Calculated properties

interstitial O in amorphous InGaZnO4 (cooled at 270 K/ps) (charge -1, with O bonded to Ga at 1.87 Å, Zn at 1.99 Å, In at 2.25 Å) was studied in DFT (r2SCAN) (remark: a learned potential made the glass), where its Bader charge on that O atom equals -1.16 e.